First-principles data

At the r2SCAN+rVV10 level, Mo<sub>3</sub>S<sub>3</sub>Br in R-3 shows a current spin polarization (I<sub>maj</sub> − I<sub>min</sub>)/(I<sub>maj</sub> + I<sub>min</sub>) of 0.00 %, an rms Fermi velocity of 1.91 10⁵ m/s, an ω<sub>p</sub>,min over all directions of 1.46 eV, a ρλ product of 39.4 10⁻¹⁶ Ω m², a product of bulk resistivity and mean free path along the most favourable axis of 36.5 10⁻¹⁶ Ω m² and a ρλ figure of merit along the least favorable axis of 46.9 10⁻¹⁶ Ω m².
According to DFT-r2SCAN, CaMg<sub>4</sub>Sn<sub>2</sub> in P4<sub>2</sub>/mnm has a mass density of 3.51 g/cm3, a ΔE vs. competing phases of 54 meV per atom, an energy of cohesion of 2.54 eV/atom and a density of states at the Fermi level of 0.36 per eV per atom.
At the DFT-HSE06 level, wolframite-type MnMoO<sub>4</sub> shows a theoretical band gap E<sub>g</sub> of 2.81 eV.
According to DFT-r2SCAN, TaNi<sub>5</sub>Zn<sub>2</sub> in P4/mmm has a V/N of 11.8 A^3/atom.
At the DFT-r2SCAN level, an AgInSeS(102) slab in I2<sub>1</sub>2<sub>1</sub>2<sub>1</sub> shows a surface formation energy of 0.42 J m-2.
At the DFT-HSE06 level, TiMoN2 in Pmmn shows a theoretical band gap E<sub>g</sub> of 0.00 eV.
According to DFT-r2SCAN, Zr<sub>2</sub>TiN<sub>3</sub> in Immm has a mass density of 6.68 g/cm3, a ΔE vs. competing phases of 64 meV per atom, an energy of cohesion of 6.95 eV/atom and a density of states at the Fermi level of 0.38 per eV per atom.
According to r2SCAN+U+rVV10, K<sub>2</sub>TiHF<sub>7</sub> in P2<sub>1</sub>/m (remark: or more) has a minimum directional electron effective mass of 50.00 mₑ, an effective electron mass m<sub>n</sub>* in the direction of largest mass of 50 mₑ and a hole effective mass in the heaviest direction of 50 mₑ.
At the DFT-r2SCAN level, InAsS<sub>3</sub> in Cmc2<sub>1</sub> (gap: own, wavelength: 1064, thickness: 500) shows a theoretical blueshift of the optical absorption onset from the electronic band gap of 0.71 eV, a theoretical Kane energy at the minimum direct band gap of 0.39 eV, an index of refraction at 1064 nm of 3.19 and an optical birefringence at 1064 nm of 0.343.
According to DFT-r2SCAN, SrCu<sub>4</sub>P<sub>3</sub> in P4/mmm has a theoretical band gap E<sub>g</sub> of 0.00 eV.
At the DFT-r2SCAN level, ScInS<sub>3</sub> in I4<sub>1</sub>/amd shows an optical permittivity ε<sub>opt</sub> of 6.30, a lowest zone-centre optical mode frequency of 41 cm^-1, a maximum zone-center phonon frequency with LO-TO splitting of 386 cm^-1 and a mean wavenumber of the polar vibrational modes of 185 cm^-1.
At the B3LYP level, In4AsP3 in Amm2 shows a heat of formation of -0.38 eV/atom.
At the r2SCAN+D4, with independent particles level, Bi<sub>4</sub>Se<sub>2</sub>S in R-3m shows an imaginary refractive index k of the film at 248 nm of 2.65 and a n<sub>film</sub>(248 nm) of 0.96.
At the DFT-r2SCAN level, Sc<sub>3</sub>Mg<sub>4</sub>Al in I4/mmm shows a mass density of 2.43 g/cm3, an energy of cohesion of 2.87 eV/atom and a density of states at the Fermi level of 0.553 per eV per atom.
At the DFT-r2SCAN level, MnScGaS4 in Imma shows a mass density of 3.52 g/cm3, a ΔE vs. competing phases of 43 meV per atom and an energy of cohesion of 4.49 eV/atom.
At the DFT-r2SCAN level, a ScHf<sub>3</sub>(131) slab in Cmcm shows a surface formation energy of 2.05 J m-2.